DFT results

| Formula | Space group | Functional | Distance from mercury to the closest atom in its first coordination shell [Å] | Maximum first-shell Hg–neighbour separation r_max [Å] |
|---|---|---|---|---|
| MgZn3Hg2Te6 | C2 | HSE06 | 2.825 | 2.834 |
| KAgHgS2 | C2/m | HSE06 | 2.433 | 2.547 |
| HgAsP | C2 | PBEsol | 2.778 | 3.256 |
| ZnHg3P8 | C2/m | r2SCAN+D3(BJ) | 2.473 | 2.486 |
| Hg2SO4 | P2/c | r2SCAN+D3(BJ) | 2.214 | 2.214 |